First-principles data

Q: What does LAK on r²SCAN geometries give for an O atom (bonded to 1 Ga and 2 Zn; 3.98 Å from the defect) at an O vacancy (charge 0; the missing O was bonded to 2 In and 2 Zn; nearest metals In at 2.1 Å, In at 2.1 Å, Zn at 2.5 Å, Zn at 2.6 Å and Ga at 3.7 Å) in underdense amorphous InGaZnO4 of density 5.24 g/cm³ (remark: such values missed their lab check; a learned potential made the glass; includes a lasting rearrangement of the glass)?
A: The ¹⁷O quadrupolar coupling constant C_Q is 4.13 MHz.